Computed values

According to rSCAN, FeTe (iron telluride) (P6_3/mmc) has a total magnetic moment per atom of 1.38 μB/atom.

According to MS-B86bl, BaRhRuSn2 (P4/nmm) (remark: doubtful: the k-mesh, or the interpolation on it, may be too coarse) has a near-Fermi-level density of states (DOS, window half-width ≈ 0.2 eV) of 0.676 states/eV per atom.

At the WC level, ReCo2Si (Fm-3m) shows a total magnetic moment per atom of 0.68 μB/atom.

At the DFT-LDA level, Sc2Hf3Fe (P6_3/mmc) (remark: doubtful: it includes the strain energy of another functional's geometry) shows an enthalpy of formation of 0.02 eV atom⁻¹.